An In atom (bonded to 6 O; 3.85 Å from the defect) at interstitial H (charge +1; as a hydroxyl; nearest metals Zn at 2.6 Å, Ga at 2.6 Å, Zn at 2.7 Å, In at 2.8 Å and In at 3.2 Å) in melt-quenched amorphous InGaZnO4 (quench rate 3 K/ps) was studied in r²SCAN (remark: such values missed their lab check, which had only other elements; a learned potential made the glass; includes a lasting rearrangement of the glass), where its quadrupole coupling constant C_Q of ¹¹⁵In equals 267 MHz and its quadrupolar asymmetry equals 0.07.